DFT results

Calculations on WSe2 (2H polytype, P63/mmc) containing 3.2×10²⁰ Re atoms per cm³ on 2% of its W lattice sites (bulk layered crystal, periodic array of neutral dopants, at the undoped r2SCAN+rVV10 lattice, site symmetry mm2, no spin-orbit coupling) with TASK on r2SCAN+rVV10 geometries (remark: not checked against measurements; another form is close in energy, and other methods may prefer it; other states lie between the host-like edges) yield a computed doped-minus-undoped band gap difference using the host-like band edges of 0.003 eV.